First-principles data

At the r2SCAN level, ZrPdCuAl [#187] shows an interband ε2 at 3 eV of 16 and an interband ε2 at 5 eV of 9.2.
At the r²SCAN+rVV10 level, Ba4AsSe3 [Pm-3m] shows a bulk modulus B0 of 39 GPa.
At the r2SCAN level, V₂Au [#12] shows a bulk modulus B0 of 154 GPa.
According to r²SCAN+rVV10, NdHoCl₃ [#12] has an electron band mass of 1.80 m_e.
According to r²SCAN+rVV10, Na₂LaAcS₄ [#10] has a zz component of the La electric-field-gradient tensor in its principal axis system of 4.52 ×10²¹ V/m², a quadrupole asymmetry parameter for lanthanum of 0.15, a La quadrupolar coupling constant CQ (absolute value) of 22.5 MHz, a highest NQR transition frequency for La of 4.81 MHz, a zz component of the Ac electric-field-gradient tensor in its principal axis system of 12.5 ×10²¹ V/m² and a quadrupole asymmetry parameter for actinium of 0.29.
At the r2SCAN level, Pd₂Zn₃ [#166] shows a Drude plasma frequency of 6.55 eV, a √⟨v_F²⟩ of 11.2 ×10⁵ m/s, a ρ0λ product of 13.1 ×10⁻¹⁶ Ω m², an ωp,min of 4.90 eV, a ħω_p (max) of 7.24 eV and a resistivity–mean free path product along the best axis of 11.0 ×10⁻¹⁶ Ω m².
According to r²SCAN shifted to the HSE06 gap, Na₅Ca₂Al(PO₄)₄ [#9] has a long-wavelength limit of the optical refractive index n∞ of 1.56, an electronic part of the relative permittivity (εel) of 2.43, a RI at 589 nm of 1.57, a long-wavelength birefringence of 0.005, an optical birefringence at 589 nm of 0.005 and an Abbe number of 77.
At the r2SCAN level, K₂BeF₄ [#62] shows a C11 of 71.1 GPa, a C12 of 24.9 GPa, a C13 of 25.0 GPa, a C22 of 57.8 GPa, a C23 of 19.0 GPa and a C33 of 58.7 GPa.
At the r²SCAN+rVV10 level, Hg₃Tl₄S₂ [#12] shows a mean Bader basin volume V_Bader of Hg of 30.3 Å3, a mean Bader basin volume V_Bader of Tl of 27.9 Å3 and a mean Bader basin volume V_Bader of S of 26.6 Å3.
According to r²SCAN+rVV10, Cs₂LaNpS₄ [#164] has a local magnetic moment on Np of 3.70 μ_B.
According to r2SCAN, Cu₅GaAl₂ [#139] has an unscreened free-electron (Drude) plasma energy of 7.36 eV, a lowest bare plasma energy over all polarisations of 7.08 eV, a lowest plasmon energy of 15.42 eV, a localised surface plasmon Q factor (−ε1/ε2) for 633 nm light of 0.35, a solar absorptivity of the opaque material of 30 % and a luminous transmittance of a 10 nm thick film of 21 %.
According to r2SCAN, Y₃CoAl₃ [#12] has a net magnetization of 0.00 Bohr magnetons per atom.
At the r2SCAN level, YbY2S4 [I-42d] shows a zz component of the Y electric-field-gradient tensor in its principal axis system of 6.91 ×10²¹ V/m², a quadrupole asymmetry parameter for yttrium of 0.22, a zz component of the S electric-field-gradient tensor in its principal axis system of 1.62 ×10²¹ V/m², a quadrupole asymmetry parameter for sulfur of 0.65, a S quadrupolar coupling constant CQ (absolute value) of 2.72 MHz and a highest NQR transition frequency for S of 1.45 MHz.
At the r²SCAN+rVV10 level, NdErSe3 [Cmcm] shows a ΔE(VB1–VB2) of 0.26 eV.
At the r²SCAN+U+rVV10 level, KCuSbBr₆ [#5] shows a largest sphere-integrated spin magnetisation of 0.50 μ_B.
According to r²SCAN+U, SrCo₂Fe(PO₄)₃ [#74] has an E_hull of 0.0 meV per atom and a mass per unit volume of 3.99 g/cm³.
According to r2SCAN, ZrCo₄Au [#216] has an average QTAIM charge of Zr of 1.64 e, an average QTAIM charge of Co of -0.19 e and an average QTAIM charge of Au of -0.88 e.
At the r2SCAN level, CrB-type CaSi shows an interband ε2 at 0.5 eV of 6.5, an interband ε2 at 0.75 eV of 7.6, an interband ε2 at 1 eV of 9.2, an interband ε2 at 1.25 eV of 8.3, an interband ε2 at 1.5 eV of 5.3 and an interband ε2 at 2 eV of 7.1.
According to r²SCAN+U, RbNa₂Fe₃(P₂O₇)₂Cl [#15] has a bulk modulus B0 of 64 GPa.
At the r2SCAN level, Zn3MnS4 [Pmn21] shows an electron band mass of 0.40 m_e.
According to r2SCAN, NbW₄ [#12] has a width of the energy range where the principal components of Re ε differ in sign of 0.00 eV and an average interband contribution to Im(ε) in the 800–2500 nm range of 30.
According to HSE06, Cs₃InO₃ [#12] has a calculated smallest direct gap of 3.70 eV and a calculated E_gap with SO coupling of 3.68 eV.
At the r2SCAN level, Tl₂HgF₄ [#65] shows a ΔE(VB1–VB2) of 0.97 eV.
According to r²SCAN+rVV10, Ba₇Bi₂AsO₂ [#139] has a Ba 5d PDOS at EF (states/eV/Ba atom) of 0.59, a Bi 6s PDOS at EF (states/eV/Bi atom) of 0.004, a Bi 6p PDOS at EF (states/eV/Bi atom) of 0.070, an As 4s PDOS at EF (states/eV/As atom) of 0.014, an As 4p PDOS at EF (states/eV/As atom) of 0.067 and an O 2p PDOS at EF (states/eV/O atom) of 0.009.